Computed values

Q: What does DFT (PBEsol) give for SnGeO4 (space group C2/m) (on the lattice of SnSiO4)?
A: The mean distance to the nearest neighbour is 1.775 Å and the mean distance from the Ge site to its 4 nearest neighbours is 1.736 Å.

Q: What does DFT (PBEsol) give for AgCuAl (space group P3m1) (+4.5% shear strain between [1-100] and [11-20])?
A: The mean distance to the nearest neighbour is 2.583 Å, the shortest distance from Cu to its first shell of neighbours is 2.520 Å and the longest distance from Cu to its first shell of neighbours is 2.863 Å.

Task: estimate the DFT (PBEsol) result for cubic perovskite CuF3Rb (same cell size and shape as RbMnF3).
Answer: mean distance to the nearest neighbour 2.278 Å and mean distance from the Cu site to its 6 nearest neighbours 2.104 Å

Q: What does DFT (PBE) give for GeO8Si2Zr (space group P2/m, no. 10) (+2% equibiaxial strain in (100), other strain components zero)?
A: The mean distance to the nearest neighbour is 1.873 Å, the shortest distance from Si to its first shell of neighbours is 1.827 Å and the longest distance from Si to its first shell of neighbours is 1.885 Å.

Q: What does DFT (r2SCAN) give for a sheet of NbTeSe?
A: The mean distance to the nearest neighbour is 2.668 Å, the height between the outermost atoms is 3.829 Å, the lattice constant a is 3.586 Å, the lattice constant b is 6.200 Å and the mean distance from the Nb site to its 6 nearest neighbours is 2.708 Å.

Task: estimate the DFT (LDA) result for InGaAsSb (space group R3m) (+3% biaxial strain in the (0001) plane, other dimensions held).
Answer: mean distance to the nearest neighbour 2.636 Å, shortest distance from As to its first shell of neighbours 2.628 Å and longest distance from As to its first shell of neighbours 2.636 Å

Task: estimate the DFT (PBEsol) result for Ta2NbWC4 (space group R3m) (+1.5% shear strain between [1-100] and [11-20]).
Answer: mean distance to the nearest neighbour 2.191 Å, shortest distance from C to its first shell of neighbours 2.170 Å and longest distance from C to its first shell of neighbours 2.246 Å

Q: What does DFT (PBEsol) give for O8SiTi3 (space group C2/m, no. 12) (same cell size and shape as Ge3SiO8)?
A: The mean distance to the nearest neighbour is 1.809 Å and the mean distance from the Ti site to its 6 nearest neighbours is 1.908 Å.

Task: estimate the rev-vdW-DF2 result for Ge8S3Se4Te (space group Pm, no. 6) (shear strain of +4.5% between the [001] and [010] directions).
Answer: mean distance to the nearest neighbour 2.531 Å, shortest distance from Ge to its first shell of neighbours 2.436 Å and longest distance from Ge to its first shell of neighbours 2.808 Å

Task: estimate the DFT (PBE) result for B2CLaRh2 (space group I4/mmm, no. 139) (same cell size and shape as LaNi2B2C).
Answer: mean distance to the nearest neighbour 1.892 Å and mean distance from the Rh site to its 4 nearest neighbours 2.140 Å

Q: What does DFT (PBEsol) give for ordered InP0.5As0.5 (space group P3m1, no. 156) (under uniaxial strain of -1.5% in the [0001] direction, other dimensions fixed)?
A: The mean distance to the nearest neighbour is 2.557 Å, the shortest distance from In to its first shell of neighbours is 2.535 Å and the longest distance from In to its first shell of neighbours is 2.616 Å.

Task: estimate the DFT (PBE) result for MoO9Re2 (space group P4/mmm, no. 123) (+2.4% equibiaxial strain in (001), other strain components zero).
Answer: mean distance to the nearest neighbour 1.915 Å, shortest distance from Re to its first shell of neighbours 1.869 Å and longest distance from Re to its first shell of neighbours 1.945 Å